First-principles data

| formula | symmetry | theory | result | expt. |
|---|---|---|---|---|
| PdZrSi | Pnma | DFT (r2SCAN) | density 7.61 g/cc; atomization energy per atom 5.86 eV atom⁻¹; density of states at the Fermi energy 0.07 per eV per atom | - |
| Ga2Ru2Y | I4/mmm | DFT (r2SCAN) | density 7.98 g/cc; atomization energy per atom 4.93 eV atom⁻¹; density of states at the Fermi energy 0.528 per eV per atom | - |
| formic acid (CH2O2) | - | r2SCAN+rVV10 | density 1.69 g/cc; energy above the lowest-energy combination of other phases 119 meV atom⁻¹; atomization energy per atom 4.55 eV atom⁻¹ | - |
| TiAg2BaSe4 | Ama2 | DFT (r2SCAN) | density 5.27 g/cc; energy above the lowest-energy combination of other phases 46 meV atom⁻¹; atomization energy per atom 3.93 eV atom⁻¹ | - |
| Fe2LaBaO6 | P4/mmm | r2SCAN+U | density 6.58 g/cc; energy above the lowest-energy combination of other phases 19 meV atom⁻¹; density of states at the Fermi energy 0.11 per eV per atom | - |
| strontium disulfate (SrS2O7) | Pmn2_1 | r2SCAN+rVV10 | density 3.62 g/cc; energy above the lowest-energy combination of other phases 61 meV atom⁻¹; atomization energy per atom 4.73 eV atom⁻¹ | - |
| Y3CaSe3 | Pm-3m | DFT (r2SCAN) | density 4.82 g/cc; energy above the lowest-energy combination of other phases 105 meV atom⁻¹; atomization energy per atom 4.85 eV atom⁻¹; density of states at the Fermi energy 0.36 per eV per atom | - |
| OsRb2O4 | C2/m | DFT (r2SCAN) | density 5.25 g/cc; atomization energy per atom 4.44 eV atom⁻¹ | - |
| TiCoCl5 | C2/m | r2SCAN+U | density 2.79 g/cc; energy above the lowest-energy combination of other phases 10 meV atom⁻¹ | - |
| SbSe2Br7 | P-1 | r2SCAN+D4 | density 4.09 g/cc | - |
| ZrFeCl6 | P-31c | DFT-PBE | density 2.49 g/cc; energy above the lowest-energy combination of other phases 10 meV atom⁻¹; atomization energy per atom 3.90 eV atom⁻¹ | - |
| cesium tin iodide (CsSnI3) | Pnma | r2SCAN+rVV10 | density 4.61 g/cc; energy above the lowest-energy combination of other phases 15 meV atom⁻¹; atomization energy per atom 2.78 eV atom⁻¹ | - |
| Sc2LaN3 | P-3m1 | DFT (r2SCAN) | density 5.53 g/cc; energy above the lowest-energy combination of other phases 174 meV atom⁻¹; atomization energy per atom 6.18 eV atom⁻¹ | - |
| molybdenum sesquisulfide (Mo2S3) | P2_1/m | DFT (r2SCAN) | density 5.72 g/cc; energy above the lowest-energy combination of other phases 63 meV atom⁻¹; atomization energy per atom 4.82 eV atom⁻¹; density of states at the Fermi energy 0.33 per eV per atom | density 5.91 g/cm³ (monoclinic) |
| Y2Hf3Zr2O13 | P1 | DFT-PBE | density 7.54 g/cc; energy above the lowest-energy combination of other phases 9 meV atom⁻¹; atomization energy per atom 7.52 eV atom⁻¹ | - |
| AgLi2As | P6_3mc | DFT (r2SCAN) | density 4.91 g/cc; energy above the lowest-energy combination of other phases 7 meV atom⁻¹; atomization energy per atom 2.77 eV atom⁻¹ | - |
| MnO(OH) | C2/m | DFT (r2SCAN) | density 4.01 g/cc; atomization energy per atom 4.48 eV atom⁻¹ | MnO(OH) (manganite (γ), P21/c): density 4.3 g/cm³ |
| UNpTiO6 | Pc | DFT (r2SCAN) | density 9.13 g/cc; energy above the lowest-energy combination of other phases 22 meV atom⁻¹; atomization energy per atom 7.05 eV atom⁻¹ | - |
| BaCa | Pm-3m | DFT-PBE | density 2.79 g/cc; energy above the lowest-energy combination of other phases 33 meV atom⁻¹; atomization energy per atom 1.86 eV atom⁻¹; density of states at the Fermi energy 1.83 per eV per atom | - |
| RhCaLiCl6 | P-31c | DFT (r2SCAN) | density 2.98 g/cc; energy above the lowest-energy combination of other phases 41 meV atom⁻¹; atomization energy per atom 3.60 eV atom⁻¹ | - |
| InMgSc | I4mm | DFT-PBEsol | density 4.60 g/cc; density of states at the Fermi energy 0.44 per eV per atom | - |
| PtAgK2O4 | Cmmm | DFT (r2SCAN) | density 6.32 g/cc; energy above the lowest-energy combination of other phases 17 meV atom⁻¹; atomization energy per atom 3.67 eV atom⁻¹; density of states at the Fermi energy 0.10 per eV per atom | - |
| IrCo2H5 | P1 | DFT (r2SCAN) | density 8.36 g/cc; atomization energy per atom 3.33 eV atom⁻¹; density of states at the Fermi energy 0.132 per eV per atom | - |
| Co5Lu | P6/mmm | DFT (r2SCAN) | density 9.72 g/cc; atomization energy per atom 4.76 eV atom⁻¹; density of states at the Fermi energy 1.29 per eV per atom | - |